First-principles data

- α-cristobalite SiO2(101) (4.9 single silanols per nm²) with adsorbed AlBr3, coverage 0.61 × 10¹⁴ cm⁻², molecular state: r2SCAN+rVV10 net Bader charge of the adsorbate 0.06 e, E_vac(after adsorption) − E_vac(before adsorption) 0.53 eV
- non-crystalline InGaZnO4, O atom (bonded to 3 Ga and 1 Zn; 3.19 Å from the defect) at an O vacancy holding one H (charge -1; as H on metal; the missing O was bonded to 2 In and 1 Zn; nearest metals In at 2.0 Å, In at 2.1 Å, Zn at 2.4 Å, Ga at 2.8 Å and Ga at 2.9 Å): HSE06 on r2SCAN geometries (remark: such values missed their lab check; a learned potential made the glass; metals trap two of the electrons, and in HSE06 such forms are almost never as stable as charge +1) NQCC C_Q for ¹⁷O 3.47 MHz